Relaxed structures from a DFT study of an adlayer of Me-amd on Co/Si-terminated CoSi2(110)

They can include metastable forms and reference structures, such as a clean host or a free molecule. Learned potentials proposed many of the starting structures, and made any amorphous part.

A slab (C4Co40H9N2Si80), relaxed in rev-vdW-DF2 with the first 72 atoms held:
135
Lattice="13.1029 0 0 -4.3676 12.3535 0 0 0 25" pbc="T T F"
Co 0 0 6
Co 6.551 0 6
Si 2.184 0.772 6
Si 8.735 0.772 6
Si 0 2.316 6
Si 6.551 2.316 6
Co 2.184 3.088 6
Co 8.735 3.088 6
Si 4.368 3.861 6
Si 10.919 3.861 6
Si 2.184 5.405 6
Si 8.735 5.405 6
Co -2.184 6.177 6
Co 4.368 6.177 6
Si 0 6.949 6
Si 6.551 6.949 6
Si -2.184 8.493 6
Si 4.368 8.493 6
Co 0 9.265 6
Co 6.552 9.265 6
Si 2.184 10.037 6
Si 8.735 10.037 6
Si 0 11.581 6
Si 6.551 11.581 6
Co 3.276 0 7.891
Co 9.827 0 7.891
Si 5.46 0.772 7.891
Si 12.011 0.772 7.891
Si 3.276 2.316 7.891
Si 9.827 2.316 7.891
Co -1.092 3.088 7.891
Co 5.459 3.088 7.891
Si 1.092 3.861 7.891
Si 7.643 3.861 7.891
Si -1.092 5.405 7.891
Si 5.46 5.405 7.891
Co 1.092 6.177 7.891
Co 7.643 6.177 7.891
Si 3.276 6.949 7.891
Si 9.827 6.949 7.891
Si 1.092 8.493 7.891
Si 7.643 8.493 7.891
Co -3.276 9.265 7.891
Co 3.276 9.265 7.891
Si -1.092 10.037 7.891
Si 5.46 10.037 7.891
Si -3.276 11.581 7.891
Si 3.276 11.581 7.891
Co 0 0 9.783
Co 6.551 0 9.783
Si 2.184 0.772 9.783
Si 8.735 0.772 9.783
Si 0 2.316 9.783
Si 6.551 2.316 9.783
Co 2.184 3.088 9.783
Co 8.735 3.088 9.783
Si 4.368 3.861 9.783
Si 10.919 3.861 9.783
Si 2.184 5.405 9.783
Si 8.735 5.405 9.783
Co -2.184 6.177 9.783
Co 4.368 6.177 9.783
Si 0 6.949 9.783
Si 6.551 6.949 9.783
Si -2.184 8.493 9.783
Si 4.368 8.493 9.783
Co 0 9.265 9.783
Co 6.552 9.265 9.783
Si 2.184 10.037 9.783
Si 8.735 10.037 9.783
Si 0 11.581 9.783
Si 6.551 11.581 9.783
Co 9.836 0.003 11.614
Co 12.005 3.065 11.627
Co 1.09 6.179 11.622
Co 7.652 6.18 11.644
Co -3.28 9.276 11.632
Co 3.278 9.264 11.622
Si 12.045 0.741 11.749
Si 5.475 0.779 11.688
Si 3.277 2.341 11.695
Si 9.816 2.321 11.707
Co 5.473 3.097 11.653
Si 1.078 3.867 11.658
Si 7.67 3.86 11.703
Si -1.106 5.398 11.698
Si 5.456 5.424 11.701
Si 3.288 6.944 11.7
Si 9.851 6.948 11.706
Si 1.09 8.494 11.69
Si 7.629 8.501 11.688
Si -1.096 10.009 11.696
Si 5.47 10.025 11.694
Si 3.284 11.583 11.68
Co 3.249 0.016 11.785
Si -3.321 11.595 11.758
Si 0.138 11.459 13.408
Si 6.592 2.304 13.505
Co 2.146 3.154 13.505
Si 4.338 3.894 13.512
Si 8.729 5.417 13.539
Si 0.034 6.895 13.545
Si 6.577 6.95 13.539
Si 8.747 9.963 13.537
Si 6.46 11.583 13.525
Co 2.23 12.338 13.546
Si 2.096 0.831 13.627
Si 8.792 0.759 13.565
Si -0.026 2.359 13.559
Co 8.762 3.1 13.583
Si 10.975 3.829 13.57
Si 2.172 5.456 13.552
Co -2.174 6.166 13.581
Co 4.381 6.208 13.577
Si -2.207 8.505 13.564
Si 4.342 8.532 13.552
Co 0.01 9.211 13.566
Co 6.549 9.266 13.575
Si 2.238 9.988 13.579
Co 8.692 12.315 13.726
H 4.327 1.469 15.257
N 2.466 0.523 15.395
N -4.104 12.237 15.649
C 3.72 0.963 16.016
C 1.449 0.095 16.19
H 11.345 0.074 16.153
H 4.308 0.113 16.401
H 7.655 10.819 16.478
C 7.869 11.902 16.517
H 3.536 1.684 16.827
H 8.032 12.201 17.561
C -2.65 12.227 17.656
H -1.591 12.015 17.832
H -3.23 11.379 18.033
H 1.451 0.762 18.25

A slab (C4Co40H9N2Si80), relaxed in rev-vdW-DF2 with the first 72 atoms held:
135
Lattice="13.1029 0 0 -4.3676 12.3535 0 0 0 25" pbc="T T F"
Co 0 0 6
Co 6.551 0 6
Si 2.184 0.772 6
Si 8.735 0.772 6
Si 0 2.316 6
Si 6.551 2.316 6
Co 2.184 3.088 6
Co 8.735 3.088 6
Si 4.368 3.861 6
Si 10.919 3.861 6
Si 2.184 5.405 6
Si 8.735 5.405 6
Co -2.184 6.177 6
Co 4.368 6.177 6
Si 0 6.949 6
Si 6.551 6.949 6
Si -2.184 8.493 6
Si 4.368 8.493 6
Co 0 9.265 6
Co 6.552 9.265 6
Si 2.184 10.037 6
Si 8.735 10.037 6
Si 0 11.581 6
Si 6.551 11.581 6
Co 3.276 0 7.891
Co 9.827 0 7.891
Si 5.46 0.772 7.891
Si 12.011 0.772 7.891
Si 3.276 2.316 7.891
Si 9.827 2.316 7.891
Co -1.092 3.088 7.891
Co 5.459 3.088 7.891
Si 1.092 3.861 7.891
Si 7.643 3.861 7.891
Si -1.092 5.405 7.891
Si 5.46 5.405 7.891
Co 1.092 6.177 7.891
Co 7.643 6.177 7.891
Si 3.276 6.949 7.891
Si 9.827 6.949 7.891
Si 1.092 8.493 7.891
Si 7.643 8.493 7.891
Co -3.276 9.265 7.891
Co 3.276 9.265 7.891
Si -1.092 10.037 7.891
Si 5.46 10.037 7.891
Si -3.276 11.581 7.891
Si 3.276 11.581 7.891
Co 0 0 9.783
Co 6.551 0 9.783
Si 2.184 0.772 9.783
Si 8.735 0.772 9.783
Si 0 2.316 9.783
Si 6.551 2.316 9.783
Co 2.184 3.088 9.783
Co 8.735 3.088 9.783
Si 4.368 3.861 9.783
Si 10.919 3.861 9.783
Si 2.184 5.405 9.783
Si 8.735 5.405 9.783
Co -2.184 6.177 9.783
Co 4.368 6.177 9.783
Si 0 6.949 9.783
Si 6.551 6.949 9.783
Si -2.184 8.493 9.783
Si 4.368 8.493 9.783
Co 0 9.265 9.783
Co 6.552 9.265 9.783
Si 2.184 10.037 9.783
Si 8.735 10.037 9.783
Si 0 11.581 9.783
Si 6.551 11.581 9.783
Co 3.285 0.003 11.614
Co 5.453 3.065 11.627
Co 1.1 6.18 11.644
Co 7.641 6.179 11.622
Co -3.273 9.264 11.622
Co 3.271 9.276 11.632
Si 5.493 0.741 11.749
Si 12.026 0.779 11.688
Si 3.265 2.321 11.707
Si 9.828 2.341 11.695
Co -1.078 3.097 11.653
Si 1.118 3.86 11.703
Si 7.629 3.867 11.658
Si -1.095 5.424 11.701
Si 5.445 5.398 11.698
Si 3.299 6.948 11.706
Si 9.839 6.944 11.7
Si 1.078 8.501 11.688
Si 7.642 8.494 11.69
Si -1.082 10.025 11.694
Si 5.455 10.009 11.696
Si -3.267 11.583 11.68
Co 9.8 0.016 11.785
Si 3.231 11.595 11.758
Si 6.689 11.459 13.409
Si 0.041 2.304 13.504
Co 8.698 3.155 13.505
Si 10.889 3.895 13.511
Si 2.178 5.417 13.539
Si 6.586 6.895 13.545
Si 0.025 6.95 13.539
Si 2.195 9.963 13.537
Si -0.092 11.583 13.524
Co -4.322 12.338 13.547
Si 2.241 0.759 13.565
Si 8.647 0.831 13.627
Si 6.525 2.36 13.559
Co 2.21 3.1 13.582
Si 4.423 3.829 13.57
Si 8.723 5.457 13.552
Co -2.17 6.208 13.577
Co 4.378 6.165 13.581
Si -2.21 8.532 13.552
Si 4.344 8.505 13.564
Co 6.561 9.211 13.566
Co -0.002 9.266 13.575
Si 8.79 9.988 13.578
Co 2.141 12.314 13.726
H 10.879 1.471 15.255
N 9.017 0.527 15.396
N 2.448 12.236 15.649
C 10.27 0.969 16.016
H 4.792 0.058 16.15
C 8 0.097 16.19
H 10.858 0.122 16.406
H 1.116 10.811 16.483
C 1.321 11.896 16.518
H 10.085 1.695 16.823
H 1.48 12.201 17.56
C 3.899 12.233 17.657
H 4.96 12.039 17.84
H 3.33 11.375 18.03
H 7.98 0.763 18.251

A slab (C4Co40H9N2Si80), relaxed in rev-vdW-DF2 with the first 72 atoms held:
135
Lattice="13.1029 0 0 -4.3676 12.3535 0 0 0 25" pbc="T T F"
Co 0 0 6
Co 6.551 0 6
Si 2.184 0.772 6
Si 8.735 0.772 6
Si 0 2.316 6
Si 6.551 2.316 6
Co 2.184 3.088 6
Co 8.735 3.088 6
Si 4.368 3.861 6
Si 10.919 3.861 6
Si 2.184 5.405 6
Si 8.735 5.405 6
Co -2.184 6.177 6
Co 4.368 6.177 6
Si 0 6.949 6
Si 6.551 6.949 6
Si -2.184 8.493 6
Si 4.368 8.493 6
Co 0 9.265 6
Co 6.552 9.265 6
Si 2.184 10.037 6
Si 8.735 10.037 6
Si 0 11.581 6
Si 6.551 11.581 6
Co 3.276 0 7.891
Co 9.827 0 7.891
Si 5.46 0.772 7.891
Si 12.011 0.772 7.891
Si 3.276 2.316 7.891
Si 9.827 2.316 7.891
Co -1.092 3.088 7.891
Co 5.459 3.088 7.891
Si 1.092 3.861 7.891
Si 7.643 3.861 7.891
Si -1.092 5.405 7.891
Si 5.46 5.405 7.891
Co 1.092 6.177 7.891
Co 7.643 6.177 7.891
Si 3.276 6.949 7.891
Si 9.827 6.949 7.891
Si 1.092 8.493 7.891
Si 7.643 8.493 7.891
Co -3.276 9.265 7.891
Co 3.276 9.265 7.891
Si -1.092 10.037 7.891
Si 5.46 10.037 7.891
Si -3.276 11.581 7.891
Si 3.276 11.581 7.891
Co 0 0 9.783
Co 6.551 0 9.783
Si 2.184 0.772 9.783
Si 8.735 0.772 9.783
Si 0 2.316 9.783
Si 6.551 2.316 9.783
Co 2.184 3.088 9.783
Co 8.735 3.088 9.783
Si 4.368 3.861 9.783
Si 10.919 3.861 9.783
Si 2.184 5.405 9.783
Si 8.735 5.405 9.783
Co -2.184 6.177 9.783
Co 4.368 6.177 9.783
Si 0 6.949 9.783
Si 6.551 6.949 9.783
Si -2.184 8.493 9.783
Si 4.368 8.493 9.783
Co 0 9.265 9.783
Co 6.552 9.265 9.783
Si 2.184 10.037 9.783
Si 8.735 10.037 9.783
Si 0 11.581 9.783
Si 6.551 11.581 9.783
Co 3.264 0.001 11.631
Co 9.848 0.014 11.627
Co 5.459 3.079 11.644
Co 12.012 3.079 11.615
Co 1.094 6.175 11.622
Co 3.273 9.266 11.622
Si 5.468 0.75 11.706
Si 3.264 2.327 11.688
Si 9.819 2.325 11.707
Si 7.653 3.836 11.703
Si 1.106 3.855 11.694
Si -1.09 5.396 11.68
Si 5.44 5.401 11.701
Co 7.64 6.161 11.653
Si 3.284 6.939 11.7
Si 9.826 6.932 11.688
Si 1.09 8.494 11.69
Si 7.621 8.484 11.695
Si 5.449 10.049 11.658
Si -1.067 10.051 11.696
Si 3.278 11.598 11.698
Si 12.053 0.75 11.75
Co 9.804 9.285 11.784
Si -3.303 11.619 11.758
Si -2.023 8.404 13.409
Si 2.26 0.787 13.537
Si 6.538 2.318 13.539
Si -0.032 2.402 13.525
Si 4.375 3.836 13.539
Si 8.761 5.37 13.504
Co -2.154 6.138 13.547
Si 6.508 6.966 13.511
Co 6.476 9.279 13.505
Si 2.246 10.023 13.545
Si 8.783 0.73 13.57
Co 2.183 3.09 13.575
Co 8.733 3.06 13.582
Si 10.951 3.811 13.565
Si 2.138 5.417 13.552
Co 4.343 6.154 13.577
Si 0.065 6.914 13.579
Si 4.315 8.488 13.552
Co 0.054 9.274 13.566
Si 8.65 10.1 13.626
Si -0.019 11.6 13.565
Si 6.503 11.592 13.559
Co 2.198 12.348 13.581
Co 0.025 0.053 13.727
H 8.78 7.782 15.254
N 9.067 9.85 15.393
N -4.154 12.141 15.649
C 9.061 8.521 16.013
H 12.515 1.654 16.149
C 9.143 10.951 16.187
H 10.055 8.242 16.398
C 0.177 0.961 16.522
H 1.145 1.494 16.502
H 8.318 8.46 16.824
H -0.076 0.709 17.56
C -3.651 10.774 17.651
H -3.131 9.829 17.833
H -3.009 11.586 18.01
H 8.531 10.774 18.258

A slab (C4Co40H9N2Si80), relaxed in rev-vdW-DF2 with the first 72 atoms held:
135
Lattice="13.1029 0 0 -4.3676 12.3535 0 0 0 25" pbc="T T F"
Co 0 0 6
Co 6.551 0 6
Si 2.184 0.772 6
Si 8.735 0.772 6
Si 0 2.316 6
Si 6.551 2.316 6
Co 2.184 3.088 6
Co 8.735 3.088 6
Si 4.368 3.861 6
Si 10.919 3.861 6
Si 2.184 5.405 6
Si 8.735 5.405 6
Co -2.184 6.177 6
Co 4.368 6.177 6
Si 0 6.949 6
Si 6.551 6.949 6
Si -2.184 8.493 6
Si 4.368 8.493 6
Co 0 9.265 6
Co 6.552 9.265 6
Si 2.184 10.037 6
Si 8.735 10.037 6
Si 0 11.581 6
Si 6.551 11.581 6
Co 3.276 0 7.891
Co 9.827 0 7.891
Si 5.46 0.772 7.891
Si 12.011 0.772 7.891
Si 3.276 2.316 7.891
Si 9.827 2.316 7.891
Co -1.092 3.088 7.891
Co 5.459 3.088 7.891
Si 1.092 3.861 7.891
Si 7.643 3.861 7.891
Si -1.092 5.405 7.891
Si 5.46 5.405 7.891
Co 1.092 6.177 7.891
Co 7.643 6.177 7.891
Si 3.276 6.949 7.891
Si 9.827 6.949 7.891
Si 1.092 8.493 7.891
Si 7.643 8.493 7.891
Co -3.276 9.265 7.891
Co 3.276 9.265 7.891
Si -1.092 10.037 7.891
Si 5.46 10.037 7.891
Si -3.276 11.581 7.891
Si 3.276 11.581 7.891
Co 0 0 9.783
Co 6.551 0 9.783
Si 2.184 0.772 9.783
Si 8.735 0.772 9.783
Si 0 2.316 9.783
Si 6.551 2.316 9.783
Co 2.184 3.088 9.783
Co 8.735 3.088 9.783
Si 4.368 3.861 9.783
Si 10.919 3.861 9.783
Si 2.184 5.405 9.783
Si 8.735 5.405 9.783
Co -2.184 6.177 9.783
Co 4.368 6.177 9.783
Si 0 6.949 9.783
Si 6.551 6.949 9.783
Si -2.184 8.493 9.783
Si 4.368 8.493 9.783
Co 0 9.265 9.783
Co 6.552 9.265 9.783
Si 2.184 10.037 9.783
Si 8.735 10.037 9.783
Si 0 11.581 9.783
Si 6.551 11.581 9.783
Co 3.272 -0.001 11.609
Co 7.63 6.181 11.634
Co -3.274 9.266 11.631
Co 3.281 9.27 11.609
Co 5.455 12.349 11.63
Si 5.46 0.735 11.701
Si 12.018 0.76 11.701
Si 3.243 2.301 11.697
Si 9.818 2.314 11.701
Co -1.091 3.086 11.656
Co 5.469 3.088 11.713
Si 1.085 3.822 11.665
Si 7.679 3.865 11.7
Si -1.118 5.415 11.695
Si 5.461 5.468 11.691
Co 1.102 6.192 11.717
Si 9.821 6.944 11.697
Si 3.295 6.958 11.704
Si 1.089 8.537 11.706
Si 7.633 8.502 11.699
Si -1.085 10.04 11.701
Si 5.478 10.026 11.697
Si -3.29 11.59 11.697
Si 3.263 11.582 11.704
Si 4.377 3.903 13.395
Si 2.204 0.722 13.546
Si 6.654 2.24 13.469
Si 0.036 2.33 13.534
Si 10.933 3.874 13.518
Si -0.105 7.013 13.484
Si 4.352 8.563 13.531
Si 8.781 0.73 13.579
Co 2.194 3.12 13.626
Co 8.761 3.084 13.587
Si 2.011 5.348 13.563
Si 8.668 5.422 13.568
Co 10.875 6.185 13.575
Si 6.564 6.921 13.561
Si -2.23 8.54 13.579
Co -0.009 9.306 13.575
Co 6.559 9.261 13.571
Si 2.245 9.98 13.572
Si 8.761 10.016 13.554
Si -0.061 11.638 13.572
Si 6.53 11.599 13.551
Co 2.184 12.319 13.579
Co 8.732 12.349 13.567
Co 4.342 6.177 13.698
N 3.74 3.615 15.047
N 2.895 5.936 15.079
C 3.973 5.062 15.36
H 1.755 7.627 15.576
H 3.954 1.626 15.65
C 3.989 2.625 16.102
C 2.439 6.924 16.067
H 5.787 4.781 16.461
H 3.281 7.497 16.478
H 4.978 2.756 16.569
C 4.843 5.333 16.558
H 5.095 6.398 16.623
H 3.206 2.689 16.874
H 1.905 6.406 16.88
H 4.353 5.026 17.5

A slab (C4Co40H9N2Si80), relaxed in rev-vdW-DF2 with the first 72 atoms held:
135
Lattice="13.1029 0 0 -4.3676 12.3535 0 0 0 25" pbc="T T F"
Co 0 0 6
Co 6.551 0 6
Si 2.184 0.772 6
Si 8.735 0.772 6
Si 0 2.316 6
Si 6.551 2.316 6
Co 2.184 3.088 6
Co 8.735 3.088 6
Si 4.368 3.861 6
Si 10.919 3.861 6
Si 2.184 5.405 6
Si 8.735 5.405 6
Co -2.184 6.177 6
Co 4.368 6.177 6
Si 0 6.949 6
Si 6.551 6.949 6
Si -2.184 8.493 6
Si 4.368 8.493 6
Co 0 9.265 6
Co 6.552 9.265 6
Si 2.184 10.037 6
Si 8.735 10.037 6
Si 0 11.581 6
Si 6.551 11.581 6
Co 3.276 0 7.891
Co 9.827 0 7.891
Si 5.46 0.772 7.891
Si 12.011 0.772 7.891
Si 3.276 2.316 7.891
Si 9.827 2.316 7.891
Co -1.092 3.088 7.891
Co 5.459 3.088 7.891
Si 1.092 3.861 7.891
Si 7.643 3.861 7.891
Si -1.092 5.405 7.891
Si 5.46 5.405 7.891
Co 1.092 6.177 7.891
Co 7.643 6.177 7.891
Si 3.276 6.949 7.891
Si 9.827 6.949 7.891
Si 1.092 8.493 7.891
Si 7.643 8.493 7.891
Co -3.276 9.265 7.891
Co 3.276 9.265 7.891
Si -1.092 10.037 7.891
Si 5.46 10.037 7.891
Si -3.276 11.581 7.891
Si 3.276 11.581 7.891
Co 0 0 9.783
Co 6.551 0 9.783
Si 2.184 0.772 9.783
Si 8.735 0.772 9.783
Si 0 2.316 9.783
Si 6.551 2.316 9.783
Co 2.184 3.088 9.783
Co 8.735 3.088 9.783
Si 4.368 3.861 9.783
Si 10.919 3.861 9.783
Si 2.184 5.405 9.783
Si 8.735 5.405 9.783
Co -2.184 6.177 9.783
Co 4.368 6.177 9.783
Si 0 6.949 9.783
Si 6.551 6.949 9.783
Si -2.184 8.493 9.783
Si 4.368 8.493 9.783
Co 0 9.265 9.783
Co 6.552 9.265 9.783
Si 2.184 10.037 9.783
Si 8.735 10.037 9.783
Si 0 11.581 9.783
Si 6.551 11.581 9.783
Co 3.266 0 11.631
Co 9.851 0.014 11.628
Co 5.459 3.079 11.645
Co 12.011 3.076 11.616
Co 1.093 6.174 11.622
Co 3.271 9.266 11.621
Si 5.47 0.749 11.706
Si 3.263 2.327 11.687
Si 9.818 2.325 11.706
Si 7.652 3.836 11.702
Si 1.104 3.853 11.694
Si -1.091 5.394 11.679
Si 5.439 5.401 11.699
Co 7.64 6.162 11.656
Si 3.282 6.939 11.699
Si 9.828 6.933 11.69
Si 1.089 8.495 11.691
Si 7.62 8.486 11.696
Si -1.067 10.05 11.697
Si 5.446 10.049 11.657
Si 3.279 11.598 11.697
Si 12.057 0.748 11.753
Co 9.802 9.286 11.79
Si -3.3 11.621 11.753
Si -2.023 8.405 13.416
Si 2.268 0.788 13.537
Si 6.538 2.316 13.537
Si -0.04 2.397 13.53
Si 4.37 3.837 13.536
Si 8.764 5.364 13.5
Co -2.153 6.137 13.547
Si 6.5 6.966 13.504
Co 6.468 9.278 13.503
Si 2.247 10.022 13.546
Si 8.786 0.729 13.57
Co 2.179 3.09 13.574
Co 8.731 3.058 13.582
Si 10.95 3.809 13.566
Si 2.135 5.415 13.553
Co 4.34 6.153 13.576
Si 0.063 6.915 13.577
Si 4.307 8.488 13.555
Co 0.054 9.276 13.567
Si 8.641 10.104 13.62
Si -0.016 11.602 13.565
Si 6.505 11.594 13.556
Co 2.201 12.347 13.581
Co 0.04 0.049 13.732
H 8.958 7.755 15.197
N 8.939 9.837 15.406
N -4.125 12.134 15.654
H 0.772 1.778 16.014
C 8.94 8.498 16.003
C 8.97 10.933 16.209
C 0.298 0.943 16.543
H 8.031 8.312 16.596
H 9.834 8.336 16.625
H 12.385 1.263 16.831
H 0.886 0.748 17.45
C 8.963 10.761 17.705
H 8.663 9.753 18.001
H -3.137 10.949 18.122
H 8.271 11.474 18.17

A slab (C8Co40H18N4Si80), relaxed in rev-vdW-DF2 with the first 72 atoms held:
150
Lattice="13.1029 0 0 -4.3676 12.3535 0 0 0 25" pbc="T T F"
Co 0 0 6
Co 6.551 0 6
Si 2.184 0.772 6
Si 8.735 0.772 6
Si 0 2.316 6
Si 6.551 2.316 6
Co 2.184 3.088 6
Co 8.735 3.088 6
Si 4.368 3.861 6
Si 10.919 3.861 6
Si 2.184 5.405 6
Si 8.735 5.405 6
Co -2.184 6.177 6
Co 4.368 6.177 6
Si 0 6.949 6
Si 6.551 6.949 6
Si -2.184 8.493 6
Si 4.368 8.493 6
Co 0 9.265 6
Co 6.552 9.265 6
Si 2.184 10.037 6
Si 8.735 10.037 6
Si 0 11.581 6
Si 6.551 11.581 6
Co 3.276 0 7.891
Co 9.827 0 7.891
Si 5.46 0.772 7.891
Si 12.011 0.772 7.891
Si 3.276 2.316 7.891
Si 9.827 2.316 7.891
Co -1.092 3.088 7.891
Co 5.459 3.088 7.891
Si 1.092 3.861 7.891
Si 7.643 3.861 7.891
Si -1.092 5.405 7.891
Si 5.46 5.405 7.891
Co 1.092 6.177 7.891
Co 7.643 6.177 7.891
Si 3.276 6.949 7.891
Si 9.827 6.949 7.891
Si 1.092 8.493 7.891
Si 7.643 8.493 7.891
Co -3.276 9.265 7.891
Co 3.276 9.265 7.891
Si -1.092 10.037 7.891
Si 5.46 10.037 7.891
Si -3.276 11.581 7.891
Si 3.276 11.581 7.891
Co 0 0 9.783
Co 6.551 0 9.783
Si 2.184 0.772 9.783
Si 8.735 0.772 9.783
Si 0 2.316 9.783
Si 6.551 2.316 9.783
Co 2.184 3.088 9.783
Co 8.735 3.088 9.783
Si 4.368 3.861 9.783
Si 10.919 3.861 9.783
Si 2.184 5.405 9.783
Si 8.735 5.405 9.783
Co -2.184 6.177 9.783
Co 4.368 6.177 9.783
Si 0 6.949 9.783
Si 6.551 6.949 9.783
Si -2.184 8.493 9.783
Si 4.368 8.493 9.783
Co 0 9.265 9.783
Co 6.552 9.265 9.783
Si 2.184 10.037 9.783
Si 8.735 10.037 9.783
Si 0 11.581 9.783
Si 6.551 11.581 9.783
Co 11.993 3.089 11.619
Co 1.109 6.182 11.63
Co 7.632 6.164 11.608
Co 3.271 9.243 11.612
Co -3.273 9.257 11.624
Co -1.096 12.337 11.621
Si 5.437 0.763 11.655
Si 12.038 0.783 11.694
Si 3.256 2.305 11.689
Si 9.804 2.35 11.746
Si 1.076 3.859 11.666
Si 7.69 3.862 11.73
Si -1.091 5.422 11.687
Si 3.311 6.917 11.747
Si 9.838 6.934 11.693
Si 1.076 8.494 11.709
Si 7.646 8.486 11.671
Si -1.082 10.013 11.707
Si 5.46 10.015 11.677
Si 3.265 11.55 11.668
Si -3.281 11.574 11.691
Co 9.813 0.015 11.766
Co 5.447 3.118 11.775
Si 5.432 5.446 11.761
Si 6.679 2.222 13.4
Si 6.697 11.483 13.404
Si 2.215 0.77 13.528
Co 2.123 3.088 13.512
Si 11.008 3.872 13.534
Si 8.709 5.48 13.535
Si 6.639 6.931 13.546
Si -2.22 8.5 13.549
Si 4.351 8.555 13.501
Co 6.573 9.228 13.544
Si 2.192 10.006 13.546
Si -0.028 11.558 13.523
Co 2.152 12.319 13.489
Si 8.713 0.786 13.64
Si -0.055 2.313 13.566
Si 4.29 3.913 13.635
Si 2.133 5.403 13.557
Co -2.174 6.176 13.57
Si 0.037 6.905 13.562
Co -0.014 9.23 13.584
Si 8.791 9.985 13.575
Co -4.33 12.338 13.567
Co 8.766 3.121 13.711
Co 4.378 6.216 13.717
H 4.457 1.617 15.302
H 4.445 10.877 15.335
N 9.099 0.594 15.426
N 4.738 3.688 15.409
N 8.943 2.891 15.65
N 4.581 5.979 15.647
C 4.76 2.367 16.042
H 8.134 4.759 16.127
C 4.742 11.632 16.073
C 9.161 1.71 16.199
C 4.8 4.798 16.192
H 3.688 7.797 16.158
H 5.772 2.095 16.394
H 5.444 7.753 16.422
H 5.746 11.362 16.442
C 8.9 4.072 16.511
H 9.863 4.613 16.485
C 4.514 7.161 16.504
H 4.049 2.308 16.881
H 4.017 11.588 16.902
H 8.651 3.831 17.555
H 4.333 6.916 17.56
C 9.491 1.557 17.663
C 5.127 4.634 17.656
H 10.048 0.632 17.844
H 5.678 3.705 17.832
H 10.107 2.394 18.009
H 5.747 5.467 18.008
H 8.58 1.525 18.284
H 4.214 4.604 18.273

A slab (C8Co40H18N4Si80), relaxed in rev-vdW-DF2 with the first 72 atoms held:
150
Lattice="13.1029 0 0 -4.3676 12.3535 0 0 0 25" pbc="T T F"
Co 0 0 6
Co 6.551 0 6
Si 2.184 0.772 6
Si 8.735 0.772 6
Si 0 2.316 6
Si 6.551 2.316 6
Co 2.184 3.088 6
Co 8.735 3.088 6
Si 4.368 3.861 6
Si 10.919 3.861 6
Si 2.184 5.405 6
Si 8.735 5.405 6
Co -2.184 6.177 6
Co 4.368 6.177 6
Si 0 6.949 6
Si 6.551 6.949 6
Si -2.184 8.493 6
Si 4.368 8.493 6
Co 0 9.265 6
Co 6.552 9.265 6
Si 2.184 10.037 6
Si 8.735 10.037 6
Si 0 11.581 6
Si 6.551 11.581 6
Co 3.276 0 7.891
Co 9.827 0 7.891
Si 5.46 0.772 7.891
Si 12.011 0.772 7.891
Si 3.276 2.316 7.891
Si 9.827 2.316 7.891
Co -1.092 3.088 7.891
Co 5.459 3.088 7.891
Si 1.092 3.861 7.891
Si 7.643 3.861 7.891
Si -1.092 5.405 7.891
Si 5.46 5.405 7.891
Co 1.092 6.177 7.891
Co 7.643 6.177 7.891
Si 3.276 6.949 7.891
Si 9.827 6.949 7.891
Si 1.092 8.493 7.891
Si 7.643 8.493 7.891
Co -3.276 9.265 7.891
Co 3.276 9.265 7.891
Si -1.092 10.037 7.891
Si 5.46 10.037 7.891
Si -3.276 11.581 7.891
Si 3.276 11.581 7.891
Co 0 0 9.783
Co 6.551 0 9.783
Si 2.184 0.772 9.783
Si 8.735 0.772 9.783
Si 0 2.316 9.783
Si 6.551 2.316 9.783
Co 2.184 3.088 9.783
Co 8.735 3.088 9.783
Si 4.368 3.861 9.783
Si 10.919 3.861 9.783
Si 2.184 5.405 9.783
Si 8.735 5.405 9.783
Co -2.184 6.177 9.783
Co 4.368 6.177 9.783
Si 0 6.949 9.783
Si 6.551 6.949 9.783
Si -2.184 8.493 9.783
Si 4.368 8.493 9.783
Co 0 9.265 9.783
Co 6.552 9.265 9.783
Si 2.184 10.037 9.783
Si 8.735 10.037 9.783
Si 0 11.581 9.783
Si 6.551 11.581 9.783
Co 3.284 0 11.6
Co -1.092 3.088 11.649
Co 5.46 3.088 11.623
Co 7.635 6.177 11.6
Co -3.276 9.265 11.616
Co 3.276 9.265 11.616
Si 5.493 0.754 11.744
Si 12.017 0.772 11.688
Si 3.29 2.303 11.661
Si 9.819 2.334 11.695
Si 1.1 3.843 11.695
Si 7.629 3.873 11.661
Si -1.097 5.405 11.688
Si 5.426 5.423 11.744
Si 9.82 6.949 11.678
Si 1.098 8.52 11.682
Si 7.642 8.495 11.683
Si -1.091 10.035 11.683
Si 5.454 10.01 11.682
Si -3.269 11.581 11.678
Co 9.791 0.012 11.778
Co 1.128 6.165 11.778
Si 3.332 6.944 11.76
Si 3.22 11.586 11.761
Si -0.12 7.083 13.402
Si 6.672 11.448 13.402
Si 0.062 2.274 13.487
Co 2.241 3.034 13.503
Co 8.678 3.143 13.503
Si 10.857 3.903 13.488
Co 10.892 6.218 13.544
Si 6.658 6.905 13.522
Si -0.107 11.625 13.523
Co -4.341 12.312 13.544
Si 2.223 0.728 13.565
Si 8.636 0.827 13.616
Si 6.503 2.366 13.579
Si 4.416 3.811 13.578
Si 2.284 5.35 13.616
Si 8.696 5.448 13.565
Si -2.227 8.558 13.578
Si 4.338 8.58 13.561
Co 6.558 9.206 13.561
Co -0.006 9.324 13.561
Si 2.214 9.95 13.56
Si 8.778 9.972 13.578
Co 4.421 6.214 13.723
Co 2.13 12.316 13.724
H 10.868 1.471 15.236
H 0.049 4.709 15.235
N 9.017 0.508 15.383
N 1.903 5.666 15.384
N 4.103 6.31 15.649
N 2.45 12.216 15.649
C 10.271 0.954 15.997
C 0.648 5.221 15.996
H 4.807 0.075 16.178
C 8.007 0.07 16.181
C 2.914 6.101 16.182
H 6.112 6.088 16.178
H 10.872 0.109 16.371
H 0.049 6.067 16.375
H 5.472 7.721 16.439
H 1.088 10.799 16.442
C 5.229 6.646 16.517
C 1.326 11.875 16.518
H 10.087 1.67 16.814
H 0.831 4.502 16.811
C 2.631 6.331 17.646
H 5.051 6.39 17.57
H 1.503 12.135 17.57
C 3.925 12.186 17.643
H 1.57 6.545 17.809
H 4.986 11.97 17.802
H 3.208 7.183 18.022
H 3.347 11.334 18.017
H 8.035 0.714 18.253
H 2.893 5.448 18.251
